clean Ni(111) surface, band of the symmetric Ni-Mo stretch of Mo bonded to Cl, three Ni and two O (mixed with the motion of the slab's own bonds; one mode per cell) at the reacting site after the step MoO2Cl2 → MoO2Cl* + Cl*, 0.8 nm² per periodic cell | PBEsol (remark: the product may have lower forms) | average bond length for the stretching mode: 2.361 angstrom
wurtzite-structure AlN containing 16.7 at.% calcium and 16.7 at.% silicon relative to total cations, -3% biaxially strained (0001) film, disorder represented by a single Al$_{32}$Ca$_8$Si$_8$N$_{48}$ SQS, concerted polarization flip through the flat-layered hexagonal structure | LDA (remark: not checked against measurements) | ΔE$_{sw}$ (switching barrier): 593.9 meV per formula unit | energy of the switched state referenced to the as-built state, dopants staying on the same sites: -11.1 meV per formula unit | c-axis spontaneous polarization, half the polarization change on switching: 143.6 μC cm⁻²
intermediate of the gas-phase ligand exchange Rh(EtCp)(chd) + AlH3 → RhH(chd) + AlH2(EtCp), singlet, with both the old and the new bonds; chd: 1,3-cyclohexadiene | r²SCAN-D4//ωB97X-D3(BJ) (remark: not checked against measurements) | enthalpy minus the summed enthalpies of the isolated reactants, all at 298 K: -91.2 kJ/mol
In atom dissolved interstitially in amorphous Ga$_2$O$_3$, in charge state +1, E$_F$ = (E$_{VBM}$ + E$_{CBM}$)/2, averaged over the most favourable site per cell | DD-PBE0 on r²SCAN geometries (remark: not checked against measurements; a learned potential made the glass; charge or spin leaves the guest in some cells; an electronic state is unsure; this method may prefer other sites) | insertion energy relative to an isolated In atom: -2.82 eV
calcium-doped ZnO, rocksalt phase, doping level 16.7% of cation sites, zero pressure, one Zn$_{40}$Ca$_8$O$_{48}$ SQS | PBEsol (remark: not checked against measurements) | lattice constant a: 4.352 angstrom
the reaction O2* → 2 O* on Rh(211) precovered with 5.6 Cl per nm², 1.07 nm² cell | harmonic transition-state theory on rev-vdW-DF2 (remark: this method missed its lab check on clean surfaces' barriers; the saddle is mainly another motion than the bond's breaking) | log₁₀(k_−1/s⁻¹), reverse step, per site with θ = 1 for each reacting adsorbate, T = 300 °C: -4.0
HfZrO4 [Pc], Al on Hf's site next to Sr on Hf's site, polar orthorhombic phase, Hf and Zr in alternate (001) planes, charge -3, atom: Sr with 8 O at 2.34 to 3.06 Å, part of the defect | HSE06 ΔSCF on r²SCAN geometries (remark: such values missed their lab check, which had only other elements) | Sr 3d core-level shift with respect to Sr_Hf in the -2 charge state: 0.21 eV
bare Al(111), surface Al atom (bonded to 6 Al, and to Cl and W of the adsorbate; 0.4 Å above the adsorbate-free surface's top heavy atom; one of 2 alike) beside intact adsorbed WCl5, coverage 0.91 per nm² | r²SCAN+rVV10 (remark: may be in another magnetic state) | shortest Al–Al bond length: 2.80 angstrom | maximum bond distance r$_{max}$(Al–Al): 3.01 angstrom | Al(surface)-Cl(adsorbate) bond distance: 2.38 angstrom | Al(surface)-W(adsorbate) bond distance: 2.73 angstrom
β-gallium(III) oxide, defect pair of sulfur on the oxygen site and iron on the gallium site (SO–FeGa), most stable geometry for each charge state | r2SCAN (remark: the supercell may bias an open shell's anisotropy; not checked against measurements) | sensitivity of the defect formation energy to biaxial tensile strain in the (001) plane, charge state +2, electron chemical potential at the VBM: -122 meV/% | linear coefficient of E$_f$(ε) for uniaxial stress in the [100] direction, ε > 0 in tension, charge state +2, ε$_F$ at the VBM: 25 meV/%
α-cristobalite SiO$_2$(101) slab bearing 4.9 single silanols (≡Si-OH) per square nanometer of surface, band of the symmetric Si-Cl stretch of Cl bonded to Si (one mode per cell) at the reacting site after the step O-SiMe3* + SiCl4 → O-SiCl3* + SiMe3Cl (earlier: SiMe3(NMe2) binds at O-H and loses NMe2 as HNMe2), 1.6 nm² per periodic cell | PBEsol (remark: such values missed their lab check in r2SCAN+rVV10; the product may have lower forms; less sure, as it couples to atoms that were held) | wave number (harmonic): 441 cm⁻¹
amorphous phase of In-Ga-Zn-O with 2:3:1 cation stoichiometry, H atom (neighbours Ga at 1.64 Å (which has 3 O), In at 2.11 Å (5 O); nearest O at 2.74 and 2.84 Å) at an O vacancy holding two H (charge +2; as one H on metal and a hydroxyl; the missing O was bonded to 1 In and 2 Ga; nearest metals Ga at 1.9 Å, In at 2.1 Å, Ga at 2.5 Å, In at 3.1 Å and Ga at 3.5 Å) | r2SCAN (remark: such values missed their lab check, which had only other elements; a learned potential made the glass) | ²H quadrupole coupling constant C_Q: 0.070 MHz | EFG asymmetry parameter η: 0.11
V_O–H pair near the SiO$_2$/GaN heterointerface on the polar faces, amorphous SiO$_2$ on GaN(0001) (Ga face), interface no. 1, 1.2 Å from the interface into the SiO$_2$ | HISS (remark: one site in one model; the passivant doesn't stay bonded at the defect; includes a wider rearrangement of the stack; not checked against measurements) | binding energy relative to an isolated H atom (positive if bound) with the Fermi level at the valence band maximum of GaN: 4.56 eV | energy released on binding a free H atom with the Fermi level in the middle of the GaN band gap: 2.54 eV